Calculated properties

Task: estimate the r2SCAN+rVV10 result for Sr2Ir3O8 (space group C2/m).
Answer: maximum local magnetic moment 0.40 Bohr magnetons and saturation magnetization 0.00 T

Task: estimate the r²SCAN result for Ti8Na2Cs3O18 (space group Pm) (remark: the magnetic order is undecided).
Answer: maximum local magnetic moment 0.25 Bohr magnetons and min(E_non-FM) − E_FM -2 meV per magnetic atom

Q: What does r2SCAN+U give for La2NiSnO6 (space group P21/c)?
A: The maximum local magnetic moment is 1.71 Bohr magnetons, the saturation magnetization is 0.00 T and the min(E_non-FM) − E_FM is -5 meV per magnetic atom.

Q: What does r2SCAN+U give for V2AlSr2O9 (space group P2_1/m)?
A: The maximum local magnetic moment is 0.69 Bohr magnetons, the saturation magnetization is 0.00 T and the min(E_non-FM) − E_FM is -2 meV per magnetic atom.

Q: What does r²SCAN give for Co14La2B (space group P4_2/mnm)?
A: The maximum local magnetic moment is 1.94 Bohr magnetons, the saturation magnetization is 1.17 T, the magnitude of the spin polarisation P at the Fermi energy is 56 % and the min(E_non-FM) − E_FM is 25 meV per magnetic atom.
Experiment gives it a saturation magnetisation of 1 T (298 K).

Task: estimate the r²SCAN result for Au6Ni11Si (space group P-3) (remark: the magnetic order is undecided).
Answer: maximum local magnetic moment 0.78 Bohr magnetons, saturation magnetization 0.33 T, magnitude of the spin polarisation P at the Fermi energy 53 % and min(E_non-FM) − E_FM 1 meV per magnetic atom

Q: What does r2SCAN+rVV10 give for Nb21Ti2S43 (space group R3) (remark: the magnetic order is undecided)?
A: The maximum local magnetic moment is 0.12 Bohr magnetons, the saturation magnetization is 0.00 T, the magnitude of the spin polarisation P at the Fermi energy is 4 % and the min(E_non-FM) − E_FM is 1 meV per magnetic atom.

Q: What does r²SCAN give for Co2NiGa3 (space group P-3m1)?
A: The maximum local magnetic moment is 0.95 Bohr magnetons, the saturation magnetization is 0.31 T, the magnitude of the spin polarisation P at the Fermi energy is 17 % and the min(E_non-FM) − E_FM is 28 meV per magnetic atom.